Calculated properties

MACE-MPA-0 (machine-learned potential) run on ordered Ge0.25Si0.75O2 in Immm, #71, at 4 gigapascals finished: volume = 8.4 Å³ per atom
GGA-PBEsol run on CdZn2In2O6 in R3m, #160, -1.6% biaxial strain parallel to (11-20) finished: volume = 13.3 Å³ per atom